MoWN4 (P-6m2), biaxially strained by +1% in the (11-20) plane
functional: GGA-PBEsol
volume: 9.5 A^3/atom